Simulation summary

Formula & Space group & System & Method & Remark & Result \\
\hline
(001)-oriented AgSn4Sb5 surface & I4/mmm, #139 & 15.0 Å thick layer & LDA & - & DOS within ~0.2 eV of E_F 0.473 states/eV per atom \\
Al2NP & Pmc21 & (110) surface, 12.0 Å film & r2SCAN+D3(BJ)-ATM & - & surface energy γ 1.1 J/m^2 \\
(101)-oriented FeRh5Ga4 surface & P4/mmm, #123 & 11.7 Å thick layer & r²SCAN & - & average nearest-neighbor distance 2.523 Å; slab thickness between the outermost nuclei 10.93 Å; shortest nearest-neighbor distance 2.441 Å \\
(10-10)-oriented LuAgTe2 surface & P-3m1, #164 & 11.1 Å thick layer & HSE12s & - & calculated band-gap energy 1.5 eV \\
(110)-oriented RhNiCuZn surface & F-43m, #216 & 10.2 Å thick layer & PBEsol & doubtful: the cells may be in different spin or electronic states, so their differences needn't come from the stated change & DOS within ~0.2 eV of E_F 1.406 states/eV per atom \\
(10-11)-oriented Mg2Pd3Sn3 surface & P63/mcm, #193 & 10.9 Å thick layer & BEEF-vdW & - & DOS within ~0.2 eV of E_F 0.396 states/eV per atom \\
NbW4CN4 & P3m1, #156 & As incorporated on the N sublattice (site 2 of 4), 1 of 16 replaced & r2SCAN+D3(BJ)-ATM & - & substitution energy 2.8 eV \\
(10-10)-oriented ZrRh3Ge2 surface & P63/mmc, #194 & 3.7 Å thick layer & r²SCAN & - & surface energy γ 1.9 J/m^2 \\